Simulation summary

MS2 gives AuAlSiSe₄ (#82) a formation enthalpy of -0.46 eV atom⁻¹.

GGA-PBEsol gives In₃CuO (#127) (constrained to the Sc₃CuO lattice) a D(E) averaged from about 0.2 eV below to about 0.2 eV above EF of 0.294 states/eV per atom.

AK13 predicts that Sn₂TiS₄Se₂ (#156) has a me* of 0.71 m₀.

GGA-PBEsol predicts that Ni₆Mn₅Fe (#12) (remark: doubtful) has a calculated E_gap of 0.00 eV.

HSE gives NaCuI₆ (#2) a cell volume per atom of 45.0 Å³/atom.

r²SCAN predicts that SrPd2In (R-3m) has a formation enthalpy of -0.69 eV atom⁻¹.

r2SCAN+rVV10 predicts that CO2 (R-3c) has a me* of 0.70 m₀.

optB86b-vdW gives scandium oxychloride (#12) a calculated minimum direct band gap of 4.066 eV.

G0W0+BSE predicts that 4H-silicon carbide (+3% shear deformation between [11̄00] and [112̄0]) has a 589 nm refractive index with excitonic contributions included of 2.685. Experimentally, unstrained SiC (4H, P63mc) has a refractive index of 2.698 (at 498 nm).

GGA-PBEsol gives MnFe14Al (Cmmm) (+1.5% uniaxial strain along [001], other dimensions held) (remark: doubtful) a ΔE vs. the undeformed cell of 2.566 meV/atom.

MGGAC predicts that CaPbAl₂O₅ (#8) has a median energy of optical transitions of 7.933 eV.

HSE predicts that In₆O₃N₂ (#12) has a D(E) averaged from about 0.4 eV below to about 0.4 eV above EF of 0.176 states/eV per atom.